First-principles data

At the r²SCAN+rVV10 level, Ca2Y4Ag3 (Amm2) (remark: doubtful: it includes the strain energy of another functional's geometry) shows an energy of mixing from Ca2Ag and Y2Ag in the P-62m structure of 60.87 meV/atom.